Simulation summary

| Compound | Symmetry | Case | Functional | Remark | A_iso(¹⁷⁷Hf) [MHz] | Axial part (A∥ − A_iso)/2 of the ¹⁷⁷Hf hyperfine tensor [MHz] |
|---|---|---|---|---|---|---|
| HfZrO₄ | No. 7 | Co incorporated on the Hf sublattice (CoHf), polar orthorhombic phase, Hf and Zr in alternate (001) planes, charge +1, spin 1, about C1 symmetry, nucleus: Hf with 7 O at 2.01 to 2.55 Å, 4.09 Å from the atom with the most spin | r2SCAN on HSE06 geometries | hardly checked against measurements for such a metal; a lower, rearranged state exists; the ground state is unsure; the isotropic part lacks core polarization | -3.52 | -0.18 |
| baddeleyite-type HfO₂ | - | In–F complex (InHf–FO), charge +1, spin 1/2, on the O site with 3 Hf at a mean 2.08 Å, about C1 symmetry, nucleus: Hf with 7 O at 2.04 to 2.26 Å, 2.26 Å from the atom with the most spin | r2SCAN on HSE06 geometries | the isotropic part lacks core polarization | -12.9 | -0.54 |
| zircon-type HfSiO₄ | - | N–Al complex (NO–AlSi), charge +3, spin 1/2, about C1 symmetry, nucleus: Hf with 8 O at 2.00 to 2.41 Å, 3.29 Å from the atom with the most spin | PBEsol on HSE06 geometries | the isotropic part lacks core polarization | 27.1 | 3.66 |
| theta-Al₂O₃ | - | Mg–Hf complex (MgAl–HfAl), charge -1, spin 1/2, on the Al site with 6 O at a mean 1.93 Å and the Al site with 6 O at a mean 1.93 Å, about C1 symmetry, nucleus: Hf with 6 O at 2.05 to 2.26 Å, part of the defect and with the most spin | HSE | hardly checked against measurements for such a metal; the orbital term is left out, and may be large; the isotropic part lacks core polarization | 212 | -10.7 |